NiPd3Si4 (space group P21/m) / r2SCAN / crystal density 7.22 g/cc / energy relative to competing phases 37 meV per atom / atomisation energy per atom 4.93 eV/atom / total density of states (TDOS) at EF 0.26 per eV per atom
ZrSnO4 (space group P2/c) / PBEsol / crystal density 6.23 g/cc / energy relative to competing phases 45 meV per atom
SiS2 (space group P-3c1) / r2SCAN+D4 / crystal density 2.67 g/cc / energy relative to competing phases 112 meV per atom; vs experimental value: SiS2 (Ibam): density 2020 kg/m³ (298 K)
Sc3Ti2Ge3 (space group Cmcm) / r2SCAN / crystal density 4.86 g/cc / energy relative to competing phases 101 meV per atom / atomisation energy per atom 4.89 eV/atom / total density of states (TDOS) at EF 0.52 per eV per atom